- the gas-phase oxidative addition WCp2 + SiH2Cl2 → WH(SiHCl2)Cp2: PW6B95-D3(BJ)//ωB97X-D3(BJ) (remark: the same calculation in ωB97M-V missed its lab check on activation energies; spin-contaminated; strong spin-orbit coupling is left out) enthalpy barrier at 298 K with respect to the free reactants on the singlet potential energy surface 3.7 kJ mol⁻¹
- Zn(C2H5)2 + Si2H6 → Zn(C2H5)(SiH3) + SiH3CH2CH3 (silylation, gas phase): ωB97M-V//ωB97X-D3(BJ) (remark: not checked against measurements) enthalpy barrier at 298 K with respect to the free reactants on the singlet potential energy surface 133.9 kJ mol⁻¹
- gas-phase reaction Si(vinyl)(OMe)3 → SiH(OMe)3 + C2H2: ωB97M(2)//PBE0-D3(BJ) (remark: not checked against measurements) single-step barrier height in enthalpy at 298 K 379.4 kJ mol⁻¹
- gas-phase reaction HCl + Si(OH)3(Si(OH)3) → SiH(OH)3 + SiCl(OH)3, second reactant: a molecular model of an oxygen vacancy, which is an Si-Si bond; surface modeled: silica: PBE0-D3(BJ)//ωB97X-D3(BJ) (remark: not checked against measurements) enthalpy barrier at 298 K with respect to the free reactants on the singlet potential energy surface 62.1 kJ mol⁻¹
- the gas-phase reaction TiCl3(NHMe) → TiHCl3 + HN=CH2: PBE0-D3(BJ) (remark: not checked against measurements; the saddle lies below the separated products) single-step barrier height in enthalpy at 298 K 215.3 kJ mol⁻¹, ΔS^‡ for one step at 298 K, 1 bar -12 J/(mol K)
- gas-phase reaction La(NEt2)3 + NH3 → La(NH2)(NEt2)2 + HNEt2: r2SCAN-D4//PBE0-D3(BJ) (remark: not checked against measurements; the saddle lies below the separated products; the reactants first form a complex; the barrier from the reactants' complex may be much higher) ΔH^‡ at 298 K for one step, referenced to isolated reactants -43.5 kJ mol⁻¹
- gas-phase reaction Si(OCH3)3(CH2CH2CH3) + SiH3OH → Si(OCH3)2(OSiH3)(CH2CH2CH3) + CH3OH, second reactant: a molecular model of a lone silanol, in its smallest model; surface modeled: silica: PW6B95-D3(BJ)//ωB97X-D3(BJ) (remark: not checked against measurements) enthalpy barrier at 298 K with respect to the free reactants on the singlet potential energy surface 72.5 kJ mol⁻¹
- gas-phase conversion of TiBr4 to Ti(CH3O)Br3 via protonolysis by CH3OH with release of HBr: CCSD(T)//ωB97X-D3(BJ) (remark: the same calculation in ωB97M-V missed its lab check on activation energies; its basis overbinds saddles with such heavy atoms, so the barrier is probably too low) enthalpy barrier at 298 K with respect to the free reactants on the singlet potential energy surface 23.3 kJ mol⁻¹